* Ca3Ag5F12 in P-62m: r2SCAN meta-GGA Curie temperature (Tc) 7.5 K, magnon stiffness constant D 66 meV Å², A_exch 0.09 pJ/m
* MgSnSb2 in I-42d, Sn-on-Sb antisite defect: DD-RSH-CAM (−1/0) CTL above the VBM 0.43 eV, (−1/0) CTL below the CBM 0.69 eV